First-principles data

Formula, Case, Method, Remark, Distance from Ta to its nearest bonded N neighbour [Å], Distance from Ta to its farthest bonded N neighbor [Å], Length of the Ta-Si bond to the adsorbed species [Å]
distorted cubic TaN(100) without adsorbates, "surface Ta atom (bonded to 5 N, and to Si of the adsorbate; 0.5 Å below the adsorbate-free surface's top heavy atom; one of 2 alike) beside reacted Si2H6 (split into 2 × SiH3 (on Ta)), adsorbate coverage of 0.65 per nm²", r2SCAN+rVV10, "the thin slab distorts; the surface is metastable, as it has a lower form; other products may be lower", 2.21, 2.36, 2.60